Simulation summary

We ran rev-vdW-DF2 on W(NtBu)2(NMe2)2 adsorbed on bare Al(111) (molecular adsorbate, areal density 0.69 nm⁻²) and found that its closest bonding distance of adsorbate N to surface Al is 2.04 Å.